Calculations on chalcopyrite CdGeP2 in I-42d (-1% uniaxial strain along [001]) with HSE06 yield a lowest Γ-point phonon frequency excluding acoustic modes (imaginary reported as negative) of 66.51 cm-1.
When CoF3 (R-3c) is measured, a = 5.035, c = 13.22 Å (VF3 type). With r²SCAN, we obtain for CoF3 in R-3c (remark: doubtful) a cell parameter a of 5.002 Å and a c-axis lattice parameter of 12.98 Å.
With PBEsol, we obtain for CaFI in P4/nmm a Hill shear modulus of 14.13 GPa, a polycrystalline Young's modulus (Hill) of 34.13 GPa, a C11 of 79.14 GPa, a C12 of 11.62 GPa and a C13 of 7.90 GPa.
Calculations on CoGeV in P63/mmc (under biaxial strain of -1.6% in the (0001) plane) with HSE06 (remark: doubtful: the average over energy may be far from the value at the Fermi level itself, and can even change the other way) yield a density of electronic states g(E) within roughly 0.2 eV on either side of the Fermi level of 0.699 states/eV per atom.